Calculated properties

At the PBEsol+DMFT level, FeCoNi₂ (I4/mmm) (under biaxial strain of +2.4% in the (001) plane, other dimensions fixed) shows a calculated band gap of 0.0 eV.